Calculated properties

Q: What does PBEsol give for Lu2O2Se in P-3m1 (at the lattice parameters of Pr2O2Se)?
A: The ⟨d_NN⟩ (Lu site, 4-fold coordination) is 2.304 Å.

Task: estimate the PBE result for Ga3LuO6 in Cm.
Answer: ⟨d_NN⟩ (Lu site, 4-fold coordination) 2.197 Å

Task: estimate the PBEsol result for LaLuAl2O6 in I-42m (remark: doubtful).
Answer: ⟨d_NN⟩ (Lu site, 4-fold coordination) 2.277 Å